Computed values

## RbZn5 (space group P6/mmm, No. 191)
r2SCAN meta-GGA results
average DOS within approximately ±0.2 eV of the Fermi level: 0.392 states/eV per atom
directionally averaged bare plasma frequency: 6.202 eV
in-plane Drude plasma frequency: 4.482 eV
ωp ∥ c: 8.674 eV
ρ × λ (directional average): 11.78 10⁻¹⁶ Ω m²
resistivity–mean free path product in the basal plane: 19.23 10⁻¹⁶ Ω m²